Simulation summary

Cs2SrCdCl6 [Fm-3m, cubic], neutral chlorine monovacancy (V_Cl), 30-atom cell by DFT (r2SCAN) → total spin magnetic moment of the cell 1 μ_B, max. atomic spin moment m_s 0.267 μ_B
AgRhF4 [C2/c, monoclinic], neutral silver monovacancy (V_Ag), 24-atom cell by r2SCAN+D3(BJ) → total spin magnetic moment of the cell 0.999 μ_B, max. atomic spin moment m_s 0.166 μ_B
ilmenite NiTiO3 [R-3], P substituting for Ti, 1 in 8 by DFT-PBEsol (remark: not the ground state) → total spin magnetic moment of the cell 15 μ_B, max. atomic spin moment m_s 1.458 μ_B
K3BiAs6Se12 [P-3], neutral As vacancy, 44-atom cell by optB88-vdW → total spin magnetic moment of the cell 1.001 μ_B, max. atomic spin moment m_s 0.228 μ_B
Ca2RuAgO6 [R3, rhombohedral], strontium-on-calcium substitution (Sr_Ca) (site 1 of 2), 1 in 14 by MS-B86bl → total spin magnetic moment of the cell 7 μ_B, max. atomic spin moment m_s 1.408 μ_B
ZrNCl, oxygen-on-nitrogen substitution (O_N) in a sheet, 1 in 8 by DFT (r2SCAN) (remark: doubtful) → total spin magnetic moment of the cell 0.333 μ_B, max. atomic spin moment m_s 0.025 μ_B
monoclinic LaTaO4, carbon-on-oxygen substitution (C_O) (site 4 of 4), 1 in 16 by DFT-PBEsol → total spin magnetic moment of the cell 2 μ_B, max. atomic spin moment m_s 1.021 μ_B
CoAgCu3 [I4mm, tetragonal], neutral copper monovacancy (V_Cu) (next to 4 Ag, 4 Co and 4 Cu), 25-atom cell by DFT (r2SCAN) → total spin magnetic moment of the cell 9.383 μ_B, max. atomic spin moment m_s 1.948 μ_B
KNa2ScI6 [R3, rhombohedral], neutral sodium monovacancy (V_Na) (site 1 of 2), 30-atom cell by DFT-PBEsol → total spin magnetic moment of the cell 0.995 μ_B, max. atomic spin moment m_s 0.144 μ_B
MgZn3SSe3 [Cm], Au substituting for Mg, 1 in 4 by r2SCAN+rVV10 (remark: doubtful) → total spin magnetic moment of the cell 0.336 μ_B, max. atomic spin moment m_s 0.085 μ_B
CsCl2 [I4/mmm, tetragonal], barium-on-cesium substitution (Ba_Cs), 1 in 10 by r2SCAN+D4 → total spin magnetic moment of the cell 1 μ_B, max. atomic spin moment m_s 0.445 μ_B
HfFe4Pt [F-43m, cubic], neutral platinum monovacancy (V_Pt), 24-atom cell by hybrid DFT (HSE06) (remark: doubtful) → total spin magnetic moment of the cell 41.98 μ_B